Calculated properties

WCrSi4 [P6422], (0001) surface, no spin; DFT-r2SCAN (remark: may be polar); surface energy: 2.04 J/m^2
Mg₁₃ZnSe₁₄ [P3m1], gap: G0W0, wavelength: 589, thickness: 500; r2SCAN with independent particles and G0W0's gap, where absorption reaches 1 per μm (remark: by direct transitions alone, 1.04 eV above the indirect gap); E(α = 1 μm⁻¹): 2.86 eV
Sr₂Bi₂ZnTi₃O₁₂ [R3]; DFT-r2SCAN; B0: 113 GPa
Cu₈GeTeS₅ [Pmn2₁]; DFT-r2SCAN; calculated band gap: 0.83 eV
Sc₃HfN₄ [Cmmm]; r2SCAN+rVV10, from the optical spectrum; free-carrier plasma energy: 5.20 eV
M-LiTa₃O₈; DFT-HSE06; calculated band gap: 5.01 eV
Ti3InC2 [P63/mmc], (10-10) surface; DFT-r2SCAN; surface energy: 2.03 J/m^2
ZrSn₃O₈ [Pmmm]; DFT-r2SCAN; ρ: 6.47 g/cm^3; ΔE vs. competing phases: 22 meV atom⁻¹; cohesive energy: 5.50 eV atom⁻¹